DFT-LDA predicts that ytterbium monoarsenide [Fm3̄m, No. 225] has a near-Fermi-level density of states (DOS, window half-width ≈ 0.2 eV) of 2.244 states/eV per atom and an average Fermi velocity of 2.143 10⁵ m/s.